Calculated properties

## U2O5 [Pbam]
r2SCAN+rVV10 results
maximum local magnetic moment: 0.88 Bohr magnetons
volume magnetization μ$_{0M}$: 0.00 T
magnetic energy difference ΔE = E$_{other}$ − E$_{FM}$ (lowest-energy other order): -12.4 meV per magnetic atom

## manganese palladium indium antimonide (Mn$_2$Pd$_4$InSb) [P4/mmm]
r2SCAN meta-GGA results
maximum local magnetic moment: 4.24 Bohr magnetons
volume magnetization μ$_{0M}$: 0.79 T
absolute value of the spin polarization at E$_F$: 12 %
magnetic energy difference ΔE = E$_{other}$ − E$_{FM}$ (lowest-energy other order): 16 meV per magnetic atom

## zinc manganese sulfide (ZnMn$_4$S$_5$) [P3m1]
r2SCAN+rVV10 results
maximum local magnetic moment: 4.10 Bohr magnetons
volume magnetization μ$_{0M}$: 0.00 T
magnetic energy difference ΔE = E$_{other}$ − E$_{FM}$ (lowest-energy other order): -192 meV per magnetic atom

## calcium manganese cobalt boride (CaMnCoB$_6$) [Imm2]
r2SCAN meta-GGA results
maximum local magnetic moment: 1.78 Bohr magnetons
volume magnetization μ$_{0M}$: 0.00 T
absolute value of the spin polarization at E$_F$: 0.0 %
magnetic energy difference ΔE = E$_{other}$ − E$_{FM}$ (lowest-energy other order): -40 meV per magnetic atom